SG4 run on orthorhombic AlTa₆W₅ (Immm), (001) face, 20.5 Å thick layer finished: calculated Eg = 0.00 eV
HSE06+D3(BJ) run on triclinic Br₃CdH₃S (P1) finished: calculated Eg = 3.64 eV
r2SCAN meta-GGA run on rhombohedral C₄V₃Zr (R3̄m), (112̄0) face, 6.0 Å thick layer finished: calculated Eg = 0.00 eV
HSE12 run on tetragonal CaGa₃Zn (I4̄m2), (100) face, 4.2 Å thick layer finished: calculated Eg = 0.00 eV